## ZrAu₄ [I4/m, No. 87]
DFT-r2SCAN results
volume: 18 Å³ per atom